Simulation summary

Task: estimate the r²SCAN+rVV10 result for a film of Co(0001) (P6_3/mmc) on CaF2(111) (Fm-3m) (remark: this method failed a lab check: work of separation).
Answer: work of interfacial separation 0.498 J/m^2